TASK on r²SCAN+rVV10 geometries predicts that a short-circuited HfN(111)/Al₀.₆₇Sc₀.₃₃N(0001)/HfN(111) capacitor with a wurtzite film and N-terminated electrodes (single-domain film of 8 cation layers, zigzag-chain ordering of the minority cation, abrupt interfaces, rocksalt HfN coherently strained to the film) (remark: the same calculation in HSE06 missed its lab check; an electrode reconstructed) has a Schottky barrier for electrons ΦBn (P away from the contact) of 2.31 eV, an electron SBH at the interface on the head side of the polarization vector of 1.39 eV, a p-type SBH (polarization away from the interface) of 1.46 eV and a Schottky barrier for holes ΦBp (P toward the contact) of 2.38 eV.

r²SCAN+rVV10 predicts that polar orthorhombic (Pca21) Hf0.75Zr0.25O2 (stress-free, one quasi-random Hf24Zr8O64 cell, uniform polarization reversal with the polar and spacer layers swapping roles) (remark: this method missed its lab check; another path to the same state is lower; real films switch at far lower fields) has an intrinsic coercive field for forward switching, from the steepest slope of the energy path of 17.4 MV/cm and a backward-switching intrinsic Ec, from the steepest gradient of the energy–polarization path of 17.3 MV/cm.

rev-vdW-DF2//r²SCAN+rVV10 predicts that the reaction [CHO2]* + HfCp(NMe2)3 → NMe2* + [CHO2]Hf(C5H5)(NMe2)2 (HfCp(NMe2)3 = (cyclopentadienyl)tris(dimethylamido)hafnium) at a full inhibitor layer of HCOOH (bound by HCOOH + OH* → CHO2* + H2O; 4.1 per nm²), less one molecule per cell, on a-SiO₂ (4.1 OH/nm²) (simulation cell cross-section 1.45 nm²) (remark: not checked against measurements; one patch of a glass that a learned potential made; the separated products may be too high; the slab has a lower form) has a ΔE, separated reactants → separated products of -0.74 eV.

scalar-relativistic r²SCAN gives an isolated pair of neutral V and Os atoms (lowest electronic state found, classical scattering by the repulsive part of the potential, V striking Os at rest, by laboratory energy) (remark: not checked against measurements) a nuclear stopping cross section per target atom at a projectile energy of 127 eV of 163 eV Å², a nuclear stopping cross section per target atom at a projectile energy of 380 eV of 329 eV Å², a nuclear stopping cross section per target atom at a projectile energy of 1268 eV of 643 eV Å² and a nuclear stopping cross section per target atom at a projectile energy of 3803 eV of 1050 eV Å².